amorphous SiO2 surface with 4.1 OH groups per square nanometer, reaction O-H* + O-Mg(EtCp)* → (O)2Mg* + EtCpH (later ligand exchange; following O-H* + Mg(EtCp)2 → O-Mg(EtCp)* + EtCpH; the grafted Mg is bonded to one O and one OH of the surface), slab area 1.45 nm² per cell by transition-state theory on rev-vdW-DF2//r2SCAN+rVV10 (remark: r2SCAN+rVV10 missed its lab check on barriers; one patch of a glass that a learned potential made; the products lie above the transition state) => log10 of the rate constant of crossing the barrier in s⁻¹ from the start of the path at 100 °C 7.5, log10 of the rate constant of crossing the barrier in s⁻¹ from the start of the path at 200 °C 8.6, log10 of the rate constant of crossing the barrier in s⁻¹ from the start of the path at 300 °C 9.4, log10 of the rate constant of crossing the barrier in s⁻¹ from the start of the path at 400 °C 9.9